r2SCAN+rVV10 run on Ru(EtCp)2 adsorbed on bare Ni(111), not dissociated, surface concentration 1.20E14 cm-2 (remark: this method missed its lab check; partly dissociated, with a bond stretched by over 18%) finished: adsorbate binding energy Eb (more negative = stronger binding) = -1.44 eV
ωB97M-V//PBE0-D3(BJ) run on gas-phase reaction RhF3 + H2 → RhHF2 + HF (remark: not checked against measurements; unsure, as CCSD(T) disagrees) finished: ΔH_298K for the reaction = -94.2 kJ/mol, G(products) − G(reactants) at 298 K and 1 bar = -100 kJ/mol, G(products) − G(reactants) at 500 K and 1 bar = -103 kJ/mol, G(products) − G(reactants) at 700 K and 1 bar = -106 kJ/mol